Simulation summary

compound  symmetry  system  method  remark  result
C22H12S4  P-1  at a pressure of 1 GPa  rVV10  doubtful: the cell isn't fully relaxed  harmonic average of the effective mass of holes over crystal directions 3.843 m_0
Mn4PtNi5  C2/m  -  DFT (r2SCAN)  -  DOS within ~0.2 eV of EF 0.415 states/eV per atom; spin polarisation of the electronic states near the Fermi level -22.47 %; highest spin magnetic moment among all atomic sites 3.722 μ_B
Sr3Bi2S6  R-3m  -  rev-vdW-DF2  -  V/N 26.7 Å³/atom
C12H12Br2Cl2AuN2  P-1  -  rVV10  -  V/N 12.3 Å³/atom
ZrTi3V8N4  I4mm  -  DFT (PBEsol)  -  V/N 11.8 Å³/atom
Rb2SBr4  I4/mmm  [100]–[001] shear strain: +3%  DFT (LDA)  -  calculated bandgap energy 1.82 eV
CsAlSe3  Cc  -  DFT (r2SCAN)  -  V/N 33.9 Å³/atom
RuCoAg2Al6  P3m1  (10-10) biaxial strain, ε = -2.4%  DFT (LDA)  -  DOS within ~0.2 eV of EF 0.350 states/eV per atom